Simulation summary

Compound & Space group & Case & Method & Remark & Result \\
\hline
gas-phase reaction TaF5 + H2O → TaF4(OH) + HF & - & - & transition-state theory on ωB97M(2)//PBE0-D3(BJ) & not checked against measurements; the saddle lies below the separated products; the barrier from the reactants' complex may be much higher & log10 of the rate per molecule in s⁻¹ at a co-reactant partial pressure of 100 Pa and 200 °C 2.4; log10 of the rate per molecule in s⁻¹ at a co-reactant partial pressure of 100 Pa and 300 °C 2.5; log10 of the rate per molecule in s⁻¹ at a co-reactant partial pressure of 100 Pa and 400 °C 2.6 \\
amorphous hydrogenated silicon carbonitride (a-SiCN:H) containing 39 at.% hydrogen (Si$_{36}$N$_{22}$C$_{28}$H$_{54}$ model) & - & reaction Si-C + HF → Si-F + H-C of one molecule with one Si-C bond, at one 1.92 Å Si–C linkage selected for a low-energy saddle point, target Si bonded to 2 N and 2 C, leaving C to 1 H and 3 Si, with Si–C–X angles of 93°, 102° and 146° & PBE0-D3(BJ) on r²SCAN+rVV10 geometries & the glass is a bond-switching model & calculated gamma-point energy gap of the simulation cell before exposure to the molecule 5.49 eV; calculated Γ-point band gap of the supercell in the pre-reaction complex 5.60 eV; calculated Γ-point band gap of the cell at the transition state 5.57 eV; calculated Γ-point band gap of the product supercell 5.57 eV \\
non-crystalline In–Ga–Zn oxide with [In]:[Ga]:[Zn] = 1:4:1 & - & O vacancy holding one H (charge 0; as H on metal; the missing O was bonded to 1 In and 3 Ga; nearest metals Ga at 1.8 Å, Ga at 2.0 Å, Ga at 2.4 Å, In at 2.5 Å and Ga at 3.3 Å) & HSE06 on r²SCAN geometries & not checked against measurements; a learned potential made the glass; this form is never the stable one in HSE06 & standard deviation of the full EPR spectrum due to In, Ga and H hyperfine splittings 99.1 mT; rms width of the whole ESR spectrum from In, Ga and H hyperfine coupling with the dominant nucleus omitted 19.0 mT; participation ratio P of the spin distribution (~170-atom cell, whole cell = 1) 0.030 \\
the reaction CH2CCHCCH* → CH2CCHC* + CH* on Al-terminated θ-CuAl2(001) & - & - & harmonic transition-state theory on RPBE//rev-vdW-DF2 & - & log10 k$_{fwd}$ (s⁻¹) at 200 °C 0.0; log10 k$_{fwd}$ (s⁻¹) at 300 °C 2.3; log10 k$_{fwd}$ (s⁻¹) at 400 °C 4.0; common logarithm of the reaction probability per molecule striking the surface from the gas at 300 °C 0.0 \\
Si(100)-(2×1), NH$_2$ + H on every dimer, non-alternating (all NH$_2$ on the same side of the dimer row) & - & reaction N-H* + HfCl4 → N-HfCl3* + HCl (first ligand exchange), 1.18 nm² supercell & r²SCAN+rVV10 & this method missed its lab check on barriers; a higher saddle may lie on the way & activation energy from the adsorbed state 1.18 eV; relative energy of the transition state (zero = separated reactants) -0.63 eV; reverse barrier relative to an intermediate state 0.47 eV; overall reaction barrier, maximum energy rise from any state to a subsequent state, including product desorption 2.28 eV \\
elementary step HI(ads) + Br(ads) → HBr(ads) + I(ads) on W(110) & - & - & harmonic transition-state theory on optB88-vdW//rev-vdW-DF2 & the same calculation in rev-vdW-DF2 missed its lab check on barriers & log10 of the forward rate constant in s⁻¹ at 200 °C, per site at unit coverages 10.6; log10 of the forward rate constant in s⁻¹ at 300 °C, per site at unit coverages 10.9; log10 of the forward rate constant in s⁻¹ at 400 °C, per site at unit coverages 11.1; log10 of the reverse rate constant in s⁻¹ at 300 °C, per site at unit coverages 11.0 \\
asymmetric 48.2° grain boundary (5 -7 1)/(-1 -1 1) (Σ15) in fcc Al & - & - & RPBE & not checked against measurements; sensitive to the k-points & excess energy of the grain boundary per unit area 0.45 J m⁻² \\
[ZrCl(OH)$_4$(H$_2$O)]⁻ dissolved in water & - & distorted octahedral coordination, spin singlet & ωB97M-V/SMD//B3LYP-D4 with no outer waters & - & HOMO energy -9.603 eV; energy of the lowest unoccupied molecular orbital (which may be diffuse) 0.649 eV; ΔG$_{solv}$ (implicit solvent) -316.8 kJ/mol; dipole moment μ about the centre of mass 8.05 D \\
CoI2 adsorbed on Al/Co-terminated CoAl(110) & - & - & RPBE//rev-vdW-DF2 & the same calculation in rev-vdW-DF2 missed its lab check on binding energies & harmonic Gibbs free energy of adsorption at 10 Pa and 200 °C -1.21 eV; harmonic Gibbs free energy of adsorption at 10 Pa and 300 °C -0.93 eV; harmonic Gibbs free energy of adsorption at 10 Pa and 400 °C -0.65 eV \\
Hf in place of one Cu atom in the top plane of the Cu(110) surface & - & - & rev-vdW-DF2 & this method missed its lab check on pure metals & substitution energy E$_{sub}$ (Hf on the Cu site, elemental solid reference states) 0.48 eV; segregation energy E$_{seg}$ with respect to the same type of site at a depth of 3.7 Å (negative if this site is favoured) 0.18 eV \\
isolated slab with 8 metal-atom layers built from bulk ferroelectric Pca21 Hf$_{0.5}$Zr$_{0.5}$O$_2$ in the (101) orientation & - & 1×2 slab, polar along c, layer-by-layer Hf/Zr ordering, each 74 Å² cell carrying 3 added F⁻ on its positive face and 3 F in place of O on its negative face & r²SCAN+rVV10 & not checked against measurements; includes the effect of the field from its faces' net charge & half the slab's total excess 2D stress along the 5.04 Å lattice vector (tensile positive) 1.07 N/m; excess stress per surface transverse to the 5.04 Å cell edge (positive values tensile) 3.75 N/m; per-face excess shear stress magnitude along the 5.04 Å cell vector 1.03 N/m \\
MoOF$_3$ adsorbate on Mo(111) & - & - & RPBE//rev-vdW-DF2 & the same calculation in rev-vdW-DF2 missed its lab check on binding energies; some starts fell apart, so it may be short-lived & harmonic Gibbs free energy of adsorption at 10 Pa and 200 °C -2.56 eV; harmonic Gibbs free energy of adsorption at 10 Pa and 300 °C -2.25 eV; harmonic Gibbs free energy of adsorption at 10 Pa and 400 °C -1.94 eV \\
arsenic selenide & C2/m & Sb$_{As}$ center, 4i site, CN = 3 (Se), d$_{avg}$ = 2.47 Å, each μ equal to that of the pure element & rev-vdW-DF2 with HSE06 band edges & not checked against measurements & formation energy with the Fermi level at midgap -0.31 eV; ground-state defect charge for E$_F$ − E$_V$ = E$_g$/2 0.00 e \\
Sn_Se in free-standing monolayer InSe & - & - & rev-vdW-DF2 & such values missed their lab check & acceptor ionization energy (0/-) 1.55 eV; (0/-) thermodynamic transition level below the conduction band edge -0.09 eV; (0/-1) charge transition level relative to the vacuum level -4.60 eV; (-/2-) thermodynamic transition level above the valence band edge 1.85 eV; (-/2-) thermodynamic transition level below the conduction band edge -0.38 eV; (-1/-2) charge transition level relative to the vacuum level -4.31 eV \\
tetragonal RuTa & - & r2SCAN-relaxed structure & PBEsol + Boltzmann transport with a constant mean free path & the same calculation in r2SCAN missed its lab check; the lattice has imaginary phonons at 295 K in one or more functionals; the mean Hall coefficient's sign depends on the scattering that is assumed & ordinary low-field Hall coefficient R$_H$ for B ∥ a at 295 K (negative for electrons) -0.359 ×10⁻¹⁰ m³/C; ordinary Hall coefficient R$_0$ in the low-field limit (T = 295 K, H ∥ c, negative for electrons) -0.764 ×10⁻¹⁰ m³/C; orientation-averaged normal Hall coefficient at 295 K (low field, negative for n-type conduction) -0.494 ×10⁻¹⁰ m³/C \\
Rh(MeCp) adsorbed on Rh(211) & - & - & rev-vdW-DF2 & - & net adsorbate charge (Bader partitioning of the electron density) -0.04 e; change in work function due to adsorption of one adsorbate per 1.07 nm² -0.92 eV; highest harmonic wavenumber of the adsorbate 3110 cm-1 \\
an adatom of Cl on free-standing monolayer 1T-SnS2 & - & - & r²SCAN+rVV10 & - & charge state with the lowest formation energy at midgap E$_F$ 1 e \\
monoclinic hafnia & P2$_1$/c & Va$_{O}$–Nb$_{Hf}$ pair, 4-fold Hf-coordinated O site, mean distance 2.20 Å, total magnetic moment 1 μB for q = -2 and 2 μB for q = -3, metastable configuration for q = -3 & HISS & such barriers missed their lab check, and real ones can be far lower & classical thermal barrier for electron capture from the 1D configuration-coordinate model, starting charge state -2 0.19 eV \\
first transition state in the aqueous cleavage of the Si-O bond of Si(OH)2F-OSiH3 (a cluster model of SiO2) by two HF & - & 3 further explicit waters, etchant at 1 mol/L, its parts already together, associative path; at this point: Si-F forms and 4 H transfers & ωB97M-V/SMD//B3LYP-D4 & - & Wiberg bond index (WBI) for the Si-O bond to the departing group 0.72; partial charge on the central Si from IAO population analysis 1.96 e; net atomic charge of the leaving O from IAO population analysis -1.02 e; Wiberg index for the partially formed Si-F bond 0.21 \\
gas-phase dissociation Cu(dmap)⁺ → Cu + dmap⁺ (rearranged) & - & dmap: 1-dimethylamino-2-propoxo & ωB97M-V//ωB97X-D3(BJ) & not checked against measurements & dissociation energy D_0 0.84 eV \\
gas-phase reaction [BMe2I]2 → 2 BMe2I & - & - & r²SCAN-D4//PBE0-D3(BJ) & not checked against measurements & dissociation enthalpy at 298 K 6.2 kJ/mol \\
bare (0001) surface of α-Al$_2$O$_3$ & - & ordered monolayer of the thiol C6H6S (R-SH → RS* + H*, R = phenyl, H* on a surface anion), 3.41 molecules/nm², 2 per cell & optB88-vdW on rev-vdW-DF2 geometries & this kind of calculation missed its lab check; such changes were mostly too negative & work function shift ΔΦ on coating (vacuum-level step, excluding band bending) 0.00 eV \\
the reaction BH2OC(CF3)(CHC(CF3)(O))* → hfac* + BH2* on Ir(211) & - & hfac: hexafluoroacetylacetonate & harmonic transition-state theory on RPBE//rev-vdW-DF2 & a lower path, on which other bonds change too, may exist; the barrier may be far too high, as the path may not begin at the reactant's lowest pose; further bonds break past the saddle & log10 of the reverse rate constant in s⁻¹ at 300 °C, per site at unit coverages 3.8; common logarithm of the reaction probability per molecule striking the surface from the gas at 300 °C -1.5 \\
gas-phase reaction W(CF3)F5 → WF5 + CF3 & - & - & a collision-limit estimate on PBE0-D3(BJ) & not checked against measurements & log₁₀ of the upper-bound high-pressure-limit rate coefficient in s⁻¹ at 200 °C 2.5; log₁₀ of the upper-bound high-pressure-limit rate coefficient in s⁻¹ at 300 °C 5.6; log₁₀ of the upper-bound high-pressure-limit rate coefficient in s⁻¹ at 400 °C 7.7 \\
non-crystalline In–Ga–Zn oxide with [In]:[Ga]:[Zn] = 5:1:3 & - & In atom (bonded to 5 O; to 6 O without the defect; 2.54 Å from the defect) at an O vacancy holding one H (charge +1; as H on metal; the missing O was bonded to 2 In and 2 Zn; nearest metals Zn at 1.7 Å, In at 2.5 Å, In at 2.7 Å, Zn at 2.8 Å and Ga at 3.1 Å) & HSE06 on r²SCAN geometries & such values missed their lab check, which had only other elements; a learned potential made the glass; includes a lasting rearrangement of the glass & ¹¹⁵In quadrupole coupling C_Q (eQV_zz/h) 243 MHz \\
Ir$_4$Ca$_3$Ge$_4$ & I-43m & r2SCAN-relaxed structure & r²SCAN + Boltzmann transport with a constant relaxation time & this method missed its lab check on Hall coefficients for a constant mean free path & ordinary R$_H$ at 295 K (low-field limit, negative if electron-like) -20.8 ×10⁻¹⁰ m³/C \\
interstitial H near the interface of SiO2 on Si0.5Ge0.5(001) strained to Si & - & 5.6 Å into the amorphous SiO2 from interface 1, bonded to 1 O at charge +1, bonded to 1 Si at charge -1 & DFT (r2SCAN) & one site in one model; shallow levels aren't counted; its depth differs with its charge & equilibrium charge state with E$_F$ = E$_{VBM}$ of Si$_{0.5}$Ge$_{0.5}$ 1 e; lowest-energy charge state with the Fermi level at the Si$_{0.5}$Ge$_{0.5}$ CBM -1 e \\
TiN (100), bare & - & reaction [C4H10O3P]* + Ru(dmbd)(CO)3 → [C4H10O3P]Ru(dmbd)(CO)2* + CO (Ru(dmbd)(CO)3 = tricarbonyl(2,3-dimethylbutadiene)ruthenium) at a full inhibitor layer of butylphosphonic acid (bound by BuPO3H2 → PC4H10O3* + ½ H2; 5.6 per nm²), 1.78 nm² supercell, gas pressure 10 Pa & transition-state theory on r²SCAN+rVV10 & not checked against measurements; from a constrained structure, not a true saddle; the final products' energy is unknown; with estimated vibrations & common logarithm of the net per-site reaction rate in s⁻¹ at 150 °C, competition from other reactions ignored -85.7; common logarithm of the net per-site reaction rate in s⁻¹ at 250 °C, competition from other reactions ignored -70.0; common logarithm of the net per-site reaction rate in s⁻¹ at 350 °C, competition from other reactions ignored -59.3 \\
amorphous In-Ga-Zn oxide (In:Ga:Zn = 1:1:4) & - & O atom (bonded to 1 Ga and 3 Zn; 3.97 Å from the defect) at interstitial H (charge +1; as a hydroxyl; nearest metals Zn at 2.3 Å, Zn at 2.4 Å, Zn at 2.4 Å, In at 2.5 Å and Zn at 2.6 Å) & HSE06 on r²SCAN geometries & such values missed their lab check; a learned potential made the glass; includes a lasting rearrangement of the glass & ¹⁷O QCC (C_Q) 2.21 MHz \\
amorphous InGaZnO4 of low density (5.24 g/cm³) & - & O atom (bonded to 1 Ga and 2 Zn; to 1 In, 1 Ga and 2 Zn without the defect; 3.16 Å from the defect) at an O vacancy (charge 0; the missing O was bonded to 1 In and 3 Zn; nearest metals Zn at 1.8 Å, In at 1.9 Å, Zn at 2.3 Å and Zn at 2.7 Å) & HSE06 on r²SCAN geometries & such values missed their lab check; a learned potential made the glass & ¹⁷O QCC (C_Q) 4.06 MHz \\
4H-silicon carbide & - & Cd$_{C}$ center, substitutional site 2b, coordination number 4 with Si ligands, mean bond length at the site 1.88 Å & hybrid DFT (HSE06) & - & E$_{ZPL}$ (electron capture, initial charge +2) 1.72 eV; relaxation energy E$_{rel}$ (electron capture, initial charge +2) 0.25 eV; mean phonon energy E$_{ph}$ for capture of an electron by the +2 charge state 76 meV; lower bound on the Huang–Rhys factor S for electron capture in charge state +2 3.3; classical barrier for nonradiative electron capture in the +2 charge state 2.16 eV; emission peak energy for radiative electron capture in charge state +2 1.47 eV \\
the gas-phase reaction GaH2I → GaH + HI & - & - & ωB97M-V//PBE0-D3(BJ) & not checked against measurements & reaction enthalpy at 298 K 185.6 kJ/mol; Gibbs free energy change of the reaction at 298 K and 1 bar 149 kJ/mol; Gibbs free energy change of the reaction at 500 K and 1 bar 124 kJ/mol; Gibbs free energy change of the reaction at 700 K and 1 bar 100 kJ/mol \\